Simulation summary

## LiCoCrO3 (C2/m)
r2SCAN+U results
magnetic moment: 1.0 μ_B/atom

## Pr6O8(O2) (P1)
r²SCAN results
remark: 4f moments left out
magnetic moment: 0.0 μ_B/atom

## PaAg2 (R-3m)
optB86b-vdW results
magnetic moment: 0.0 μ_B/atom

## Cs2VO2(AsO4) (P21/m)
r²SCAN results
magnetic moment: 0.0 μ_B/atom

## Heusler Ru2NbAl
r²SCAN results
magnetic moment: 0.0 μ_B/atom

## HgSe (P3221)
PBE results
magnetic moment: 0.0 μ_B/atom

## Al2Te5 (I4/m)
r2SCAN+rVV10 results
magnetic moment: 0.0 μ_B/atom

## LaMnAgGe2 (I-4m2)
r²SCAN results
magnetic moment: 0.8 μ_B/atom

## K2HgS (Fm-3m)
r²SCAN results
magnetic moment: 0.0 μ_B/atom

## LiLaCu2P2 (P-3m1)
r²SCAN results
magnetic moment: 0.0 μ_B/atom

## Cs2CoO3 (C2/m)
r2SCAN+U results
magnetic moment: 0.0 μ_B/atom

## MnPt(CN)2 (Cmcm)
r²SCAN results
magnetic moment: 0.0 μ_B/atom

## Ni3TeO6 (P1)
r2SCAN+U results
remark: the magnetic order is undecided
magnetic moment: 0.1 μ_B/atom

## Ta2Cr3Si (P63/mmc)
r²SCAN results
magnetic moment: 0.0 μ_B/atom

## YbCr(BO3)2 (R-3)
r2SCAN+U results
magnetic moment: 0.2 μ_B/atom

## Ta3C2 (P63/mmc)
r²SCAN results
magnetic moment: 0.0 μ_B/atom

## Li3As (P63/mmc)
r2SCANh results
magnetic moment: 0.0 μ_B/atom

## CaOs2Si2 (I4/mmm)
PBE results
magnetic moment: 0.0 μ_B/atom

## Sr3Os2Tc2O12 (P-4)
r²SCAN results
magnetic moment: 0.0 μ_B/atom

## α-Fe2O3
PBE+U results
magnetic moment: 0.0 μ_B/atom
observed: saturation moment per atom = 0.002 μB (α (hematite), in a saturating field, along perpendicular to [111], weak ferromagnetic moment of canted antiferromagnet)

## Cs2Nb3Tc3S6 (P-6)
r2SCAN+rVV10 results
magnetic moment: 0.0 μ_B/atom

## Li3AuO4 (Cmmm)
r²SCAN results
magnetic moment: 0.0 μ_B/atom

## Na2C2O4 (P-1)
PBE0 results
magnetic moment: 0.0 μ_B/atom

## Li2ZnAl2S5 (Pna21)
r²SCAN results
magnetic moment: 0.0 μ_B/atom